First-principles data

r2SCAN run on Sb2AsTe2 [C2/m] finished: mean density of states in a window of roughly ±0.4 eV centred on EF = 0.192 states/eV per atom
HSE06 run on ordered In0.625Al0.375As [R3m], Sn dopant on an Al site (Sn_Al) (site 1 of 3), 1/9 substitution finished: calculated widest gap in the density of states around EF = 0.531 eV, calculated HOMO-LUMO gap = 0.000 eV
HSE06 run on Zn2Cd5Se7 [Cm], P dopant on a Se site (P_Se) (site 1 of 7), 1/21 substitution finished: calculated widest gap in the density of states around EF = 1.283 eV, calculated HOMO-LUMO gap = 0.000 eV
HSEsol run on LiCdBO3 [P-1], (110) surface, 13.1 Å film finished: calculated bandgap energy = 3.91 eV
PET-OMAD-S (machine-learned potential) run on Ga2CuTe4 [I-42m] finished: c44 = 23.40 GPa, polycrystalline Poisson's ratio ν (Hill average) = 0.312, longitudinal sound speed in the polycrystalline material = 3.040 km s⁻¹, transverse wave speed cT in a polycrystalline solid = 1.588 km s⁻¹, Debye temperature (elastic) = 174.0 K
r2SCAN run on AuBa2Se(100) surface [Cmcm], film 11.3 angstroms in thickness (remark: doubtful) finished: mean density of states in a window of roughly ±0.2 eV centred on EF = 0.558 states/eV per atom
PET-MAD-S 1.6 (machine-learned potential) run on GaB2P3 [Cm], As substituting for P (site 2 of 6), 1 in 12 finished: ΔE_sub = 0.58 eV
HSE06 run on Al2Ca4N(110) surface [I41/amd], film 8.5 angstroms in thickness finished: mean density of states in a window of roughly ±0.2 eV centred on EF = 0.303 states/eV per atom
PBEsol run on Fe4ScP2(001) surface [P42/mnm], film 7.0 angstroms in thickness finished: surface energy σ = 2.71 J/m²
HSE06 run on GdScGe [I4/mmm], (100) surface, 6.3 Å film finished: mean density of states in a window of roughly ±0.2 eV centred on EF = 0.461 states/eV per atom, spin polarization near EF = 47.04 %, largest single-site spin moment (m_max) = 7.487 μ_B
r2SCAN run on Sc8As3Te4S [R-3m], neutral Te-on-As antisite (Te_As), relative to the pure elements, supercell of 32 atoms finished: defect formation energy = 1.00 eV
PBEsol run on Al10NiCuTi2 [Pm] finished: average distance from Cu to its 12 nearest neighbors = 2.704 angstrom, average distance from Ni to its 12 nearest neighbors = 2.690 angstrom